DFT results

Compound  Case  Functional  Remark  Infrared intensity I$_⊥$ (per cell, field perpendicular to the surface plane) [km/mol]
a-SiO$_2$ terminated by OH at an areal density of 4.1 nm⁻²  band of the rock of CH3 bonded to C (mixed with the C-C stretch of CH2 bonded to C and Si; wag of CH2 bonded to C and Si; one mode per cell) at the reacting site after the step O-H* + Si(nPr)Cl3 → O-Si(nPr)Cl2* + HCl, slab model with a cell area of 1.5 nm²  r²SCAN+rVV10  not checked against measurements; one small patch, and a learned potential made the glass; the product may have lower forms  2.2